When GaAl3As3Bi (R3m) is calculated with HSE06, the V/N is 25 Å^3/atom.
When a Bi-on-Si substitution (site 2 of 5) in Si4C (Imm2, #44) (site fraction 1/40) is calculated with r2SCAN+SOC, the density of states within about 0.4 eV of the Fermi energy is 0.098 states/eV per atom.
When a Sb-on-Pt substitution in TiPtSe3Te (P3m1, #156) (site fraction 1/4) is calculated with HSE06+D3(BJ), the density of states within about 0.4 eV of the Fermi energy is 0.313 states/eV per atom.
When Ga2Al(001) surface (P4/mmm, #123) (6.1 Å thick) is calculated with LDA (VWN) (remark: doubtful: it includes the strain energy of another functional's geometry), the specific surface energy is 0.7 J m⁻².
We ran SevenNet-0 (machine-learned potential) on La4Cu2O(100) surface (I4/mmm, #139) (9.8 Å thick) and found that its specific surface energy is 0.5 J m⁻².
We ran HSE06 on Ni substituting for Fe (site 4 of 4) in Fe13Co2Pt (P4/mmm) (7.69% Ni) and found that its density of states within about 0.4 eV of the Fermi energy is 0.304 states/eV per atom, its spin polarization around the Fermi energy is -16.61 %, its total spin magnetic moment of the cell is 40.57 μ_B and its maximum local spin moment is 3.213 μ_B.
We ran PBEsol on Hf substituting for Zr in Cs2Cu2ZrTe4 (C222) (1 in 4) and found that its substitution energy is 0.2 eV.
We ran PBEsol on Cd3S2Se (Immm, #71) and found that its density of states within about 0.4 eV of the Fermi energy is 0.228 states/eV per atom.
We ran SCAN+rVV10 on a (110) film of IrCoCuAl (about 8 Å thick, with Ru for the outermost Al) and found that its magnetic moment per atom is 0.6 Bohr magnetons per atom.
We ran r2SCAN+rVV10 on a 2D slab of HfZrS2Te2 and found that its conduction band minimum below the vacuum level is 5.0 eV.
We ran PBEsol on TbHg(110) surface (Pm-3m, #221) (10.4 Å thick) and found that its magnetic moment per atom is 2.9 Bohr magnetons per atom.
When a sheet of TaPtSe5 (Cmcm) (2 layers) is calculated with rev-vdW-DF2, the calculated energy gap is 0.0 eV.
We ran HSE06 on CaMgIn(100) surface (P4/nmm, #129) (13.4 Å thick) and found that its electron work function is 3.2 eV.
When a Te-on-S substitution in KCuS (Pnma, #62) (site fraction 1/8) is calculated with HSE12s, the calculated largest Eg near the Fermi energy is 3.166 eV and the calculated energy of the lowest unoccupied state relative to the highest occupied state is 3.166 eV.
We ran r2SCAN+SOC on La3P2S(11-20) surface (P-3m1, #164) (8.4 Å thick) and found that its electron work function is 2.7 eV.
We ran AM05 on LaLu3Al4O12 (Im-3m) (remark: doubtful: it includes the strain energy of another functional's geometry) and found that its excess enthalpy over a mechanical mixture of Pm-3m LaAlO3 and Pm-3m LuAlO3 is 3.194 meV atom⁻¹.
We ran HSE06 on Cs2ThI6(111) surface (Fm-3m, #225) (20.6 Å thick) and found that its specific surface energy is 0.0 J m⁻².
When YCuIn (P-62m, #189) is calculated with r2SCAN, the V/N is 21 Å^3/atom.
When Cd3STe2 (Imm2, #44) is calculated with PET-OMat-S+D3(BJ) (machine-learned potential), the enthalpy of formation is -0.4 eV/atom.
We ran r2SCAN on a Zr-on-La substitution (4-fold site) in La3Rh2 (R-3, #148) (site fraction 1/18) and found that its lattice constant a is 8.947 Å, its cell parameter along the c axis is 16.93 Å, its average nearest-neighbor distance at the 4-coordinate dopant site is 2.778 Å and its ΔV_atom/V_atom is -1.474 %.
We ran LDA on RbKBrI(110) surface (P4/mmm, #123) (13.8 Å thick) and found that its ionization potential (IP) is 6.0 eV.
When the (110) surface of CrPt5 (P4/mmm) (7.7 Å film) is calculated with r2SCAN (remark: doubtful: the cells may differ in a second way, such as a distortion that only some of them made, so their differences needn't come from the stated change), the magnetic moment per atom is 0.5 Bohr magnetons per atom.
When a neutral vacancy on the Al sublattice (site 1 of 2) in Y2In3Al3N8 (P-4, #81) (supercell size: 32 atoms) is calculated with DD-r2SCANH (remark: doubtful: the moment doesn't fit the electron count, so bands are partly filled on this k-mesh), the calculated largest Eg near the Fermi energy is 0.584 eV, the calculated energy of the lowest unoccupied state relative to the highest occupied state is 0.000 eV, the total spin magnetic moment of the cell is 2 μ_B and the maximum local spin moment is 0.592 μ_B.
We ran HSE06+D3 on La4PbGeI4 (C2/m, #12) and found that its V/N is 40 Å^3/atom.
We ran LDA on magnesium metasilicate perovskite and found that its calculated largest Eg near the Fermi energy is 6.024 eV and its calculated energy of the lowest unoccupied state relative to the highest occupied state is 6.024 eV. Measurements on MgSiO3 (enstatite, Pbca) find a band gap of 8.8 eV (300 K, normal-incidence specular reflectance).
We ran PBEsol on CoPt2(10-10) surface (P-62m, #189) (6.3 Å thick) and found that its electron work function is 5.4 eV.
When ScZrP2(110) surface (P4/mmm, #123) (5.2 Å thick) is calculated with PBEsol, the density of states within about 0.2 eV of the Fermi energy is 0.364 states/eV per atom.
We ran HSE12 on Ba2Pt4InSn(10-10) surface (P-3m1, #164) (4.0 Å thick) (remark: doubtful: it includes the strain energy of another functional's geometry) and found that its specific surface energy is 1.1 J m⁻².
When the (001) surface of Ca4In2O (I41/amd) (6.8 Å film) is calculated with HSE06 (remark: doubtful), the density of states within about 0.2 eV of the Fermi energy is 0.576 states/eV per atom.
When a 2D slab of ZrS2Br2 is calculated with r2SCAN, the conduction band minimum below the vacuum level is 4.6 eV.
When a Ti-on-Nb substitution in cesium hexachloroniobate(V) (R-3m, #166) (site fraction 1/4) is calculated with LDA, the total spin magnetic moment of the cell is 0.998 μ_B and the maximum local spin moment is 0.103 μ_B.
When Ta4NbW(110) surface (P4/mmm, #123) (9.2 Å thick) is calculated with r2SCAN, the calculated energy gap is 0.0 eV.